Simulation summary

Crystal & Case & Theory & Remark & Result \\
\hline
reaction of [Ir(H₂O)₆]³⁺ with C₂H₃O₂⁻ in water to give [Ir(C₂H₃O₂)(H₂O)₅]²⁺ and H₂O & ligand, in any protonation state: acetate & r2SCAN-D4/SMD//B3LYP-D4 with 12 explicit outer waters & the same calculation in ωB97M-V/SMD missed its lab check; the method's mean absolute error on like measurements is 2.9 log units & log10 of the binding constant at 25 °C 6.6 \\
ligand exchange [Au(NH₂OH)(H₂O)]⁺ + NH₂OH → [Au(NH₂OH)₂]⁺ + H₂O in water & ligand, in any protonation state: hydroxylamine & ωB97M-V/SMD//B3LYP-D4 with 12 explicit outer waters & this method missed its lab check; the method's mean absolute error on like measurements is 2.5 log units & log10 of the binding constant at 25 °C 7.0; standard Gibbs energy of reaction at 25 °C -39.8 kJ/mol \\